DFT results

formula & space group & theory & remark & mixing energy relative to NiAsO4 and NiPO4 in the I41md structure [meV atom⁻¹] \\
\hline
Ni2AsPO8 & Imm2 & TM & doubtful: it includes the strain energy of another functional's geometry & 4.513 \\